Computed values

Ta substituting for Si at the (011) twin boundary in C54 TiSi2, substituting for Si 1.1 Å from the boundary plane, one solute atom per 1.13 nm², with a the shortest axis and c the longest
functional: r²SCAN
remark: not checked against measurements
impurity segregation energy with respect to a substitutional lattice site in bulk TiSi2 (negative if bound): -0.11 eV

S substituting for Si at the coincidence interface of C54 TiSi2(001) with bcc Ta(110), one solute atom per 1.18 nm², matched at 6:15 surface cells, rotated by 10.7°, Ta strained by 1.6% and 0.2%, with a the shortest axis and c the longest
functional: RPBE
remark: not checked against measurements; an idealized interface, with no sites tried inside the Ta
solute segregation energy to the energetically preferred site from a substitutional site in bulk TiSi2 (negative if bound): -0.75 eV